We ran transition-state theory on r2SCAN+rVV10 (no better than guessing on published processes) on the initial uptake of methoxo(methyl)bis(methylcyclopentadienyl)hafnium after the inhibitor bis(dimethylamino)dimethylsilane (100 Pa; a full layer wherever it stays) on bare Cu(111) vs. a-SiO2 (4.1 OH/nm²) (precursor pressure of 10 Pa) (remark: this method missed its lab check on sticking probabilities; first steps on ideal surfaces, not a film's selectivity; one patch of a glass that a learned potential made; the limits are for a further step that takes 1 s or no time; the reference surface relaxed to a lower form; the slab has a lower form; this approach missed its lab check on selectivity; uptake on Cu(111) may be too high; uptake on SiO2 may be too high) and found that its lower limit of log10 of the uptake-rate ratio Cu(111)/SiO2 at 150 °C is 8.7, its lower limit of log10 of the uptake-rate ratio Cu(111)/SiO2 at 250 °C is 6.5, its lower limit of log10 of the uptake-rate ratio Cu(111)/SiO2 at 350 °C is 5.3, its log10(uptake rate on Cu(111) / uptake rate on SiO2) at 150 °C, upper limit is 13.9, its log10(uptake rate on Cu(111) / uptake rate on SiO2) at 250 °C, upper limit is 11.6 and its log10(uptake rate on Cu(111) / uptake rate on SiO2) at 350 °C, upper limit is 9.6.